monoclinic Pb₄Sn₃S₅Se₂ (Cm, No. 8), Pb_Sn⁰ defect (site 1 of 3), 42-atom cell, from the pure elements
functional: r2SCAN-L
remark: doubtful: it includes the strain energy of another functional's geometry
formation energy: -0.54 eV

tetragonal Pt₅Al (P4/mmm, No. 123), V_Al⁰ defect, 54-atom cell, Al-rich
functional: r2SCAN+SOC
remark: doubtful: it includes the strain energy of another functional's geometry
formation energy: 2.54 eV

monoclinic Pt₄SSe₄Te₃ (Cm, No. 8), S_Pt⁰ defect (next to 5 Se and 1 Te), 24-atom cell, from the pure elements
functional: r2SCAN+rVV10
formation energy: 2.08 eV

rhombohedral Hf₆TiN₇ (R3̄, No. 148), V_N⁰ defect (next to 5 Hf and 1 Ti), 28-atom cell, from the pure elements
functional: PBEsol
remark: doubtful
formation energy: 3.30 eV

rhombohedral SrCaNI (R3m, No. 160), Sr_Ca⁰ defect, 28-atom cell, from the pure elements
functional: r2SCAN+rVV10
formation energy: 0.16 eV

trigonal Cd₇HgSe₇Te (P3m1, No. 156), Hᵢ⁰ defect, 48-atom cell, from the pure elements
functional: PBEsol
remark: doubtful
formation energy: 1.50 eV

tetragonal Ti₂Ir₂In (P4/mbm, No. 127), Ti_In⁰ defect, 30-atom cell, from the pure elements
functional: optB88-vdW
remark: doubtful: it includes the strain energy of another functional's geometry
formation energy: -0.28 eV

trigonal Ni₂Ag₂Cu₂Al₉ (P3m1, No. 156), V_Ni⁰ defect (site 2 of 2), 45-atom cell, from the pure elements
functional: r2SCAN
formation energy: 2.13 eV

orthorhombic In₃Ga₂Al₃As₈ (P222, No. 16), V_In⁰ defect (site 2 of 3), 32-atom cell, from the pure elements
functional: r2SCAN
formation energy: 3.95 eV

triclinic TaNb₃P₄ (P1, No. 1), V_Nb⁰ defect (site 3 of 4), 32-atom cell, from the pure elements
functional: PET-MAD-S 1.6 (machine-learned potential)
formation energy: 3.26 eV

trigonal Sc₃CoAl₃Sn₂ (P31m, No. 157), Cᵢ⁰ defect, 27-atom cell, from the pure elements
functional: LDA
remark: doubtful: it includes the strain energy of another functional's geometry
formation energy: 0.48 eV

Nb₂Mo₃S₇Se₃, V_S⁰ defect (site 6 of 7) in a sheet, 30-atom cell, from the pure elements
functional: r2SCAN
formation energy: 3.05 eV

TaCr3Al2C2 (P3m1), neutral C vacancy (next to 3 Cr and 3 Ta), 32-atom cell, from the pure elements
functional: TM
remark: doubtful: it includes the strain energy of another functional's geometry
formation energy: 1.40 eV

rhombohedral VTa₂NbC₄ (R3m, No. 160), Vac_Nb⁰ defect, 32-atom cell, from the pure elements
functional: r2SCAN+SOC
remark: doubtful: it includes the strain energy of another functional's geometry
formation energy: 4.42 eV

trigonal Ga₃Al₃N₄As₂ (P3m1, No. 156), V_As⁰ defect (next to 3 Al and 1 Ga), 36-atom cell, from the pure elements
functional: HSE06
remark: doubtful: it includes the strain energy of another functional's geometry
formation energy: -0.67 eV

orthorhombic MnFe₆Ga₆ (Immm, No. 71), V_Fe⁰ defect (site 2 of 2), 26-atom cell, from the pure elements
functional: r2SCAN
formation energy: 1.76 eV

SrLaRu2Ge2 (P4mm), neutral Sr vacancy, 24-atom cell, from the pure elements
functional: r2SCAN
formation energy: 2.02 eV

Ag8P (I4/mmm), neutral P interstitial, 27-atom cell, Ag-rich
functional: LDA
remark: doubtful: it includes the strain energy of another functional's geometry
formation energy: -0.83 eV

trigonal Cs₂ScCoBr₆ (P3̄m1, No. 164), V_Cs⁰ defect, 30-atom cell, from the pure elements
functional: SevenNet-0 (machine-learned potential)
formation energy: 2.08 eV

trigonal ScPd₂In₂ (P3̄m1, No. 164), V_In⁰ defect, 30-atom cell, from the pure elements
functional: mBEEF
remark: doubtful: it includes the strain energy of another functional's geometry
formation energy: 2.43 eV

Ta3Mo (Immm), neutral Mo vacancy, 36-atom cell, Ta-rich
functional: HSE06
remark: doubtful: it includes the strain energy of another functional's geometry
formation energy: 2.93 eV

monoclinic HfTi₃VN₅ (Cm, No. 8), Hᵢ⁰ defect, 30-atom cell, from the pure elements
functional: mBEEF
remark: doubtful: it includes the strain energy of another functional's geometry
formation energy: 2.21 eV

rhombohedral Nb₂V₃Al (R3̄m, No. 166), Al_Nb⁰ defect, 24-atom cell, from the pure elements
functional: r2SCAN
formation energy: 0.36 eV

monoclinic Hf₃Pd₂Al₇ (C2/m, No. 12), Pd_Hf⁰ defect (20-fold site), 36-atom cell, from the pure elements
functional: OFR2
remark: doubtful: it includes the strain energy of another functional's geometry
formation energy: 1.82 eV

monoclinic Mg₃Al₂GeO₈ (Cm, No. 8), V_O⁰ defect (site 6 of 8), 28-atom cell, from the pure elements
functional: HSE06
remark: doubtful: it includes the strain energy of another functional's geometry
formation energy: 6.78 eV

trigonal WMo₂VSe₈ (P3m1, No. 156), Seᵢ⁰ defect, 36-atom cell, from the pure elements
functional: rVV10
remark: doubtful: the cell, or its vacuum, may be too small for this result
formation energy: 1.92 eV

monoclinic GaAl₅P₄As₂ (Cm, No. 8), Ga_As⁰ defect (next to 2 Al and 2 Ga), 36-atom cell, from the pure elements
functional: r2SCAN
remark: doubtful
formation energy: 2.99 eV

triclinic AgHgF₆ (P1̄, No. 2), V_F⁰ defect (site 3 of 3), 32-atom cell, from the pure elements
functional: SOGGA11
remark: doubtful: it includes the strain energy of another functional's geometry
formation energy: -0.65 eV

triclinic ZnIn₂VO₆ (P1, No. 1), neutral vanadium on the In site (site 1 of 2), 30-atom cell, from the pure elements
functional: HSE06
formation energy: -2.87 eV

trigonal Sc₆WSb₂ (P31m, No. 157), Sb_Sc⁰ defect (12-fold site), 27-atom cell, from the pure elements
functional: r2SCAN
formation energy: 0.73 eV

Ga2Si2O7 (C2/m), neutral H interstitial, 33-atom cell, from the pure elements
functional: PBEsol
formation energy: 1.66 eV

TaNb4C5 (R-3m), neutral Nb vacancy (site 1 of 2), 40-atom cell, from the pure elements
functional: r2SCAN+SOC
remark: doubtful: it includes the strain energy of another functional's geometry
formation energy: 4.42 eV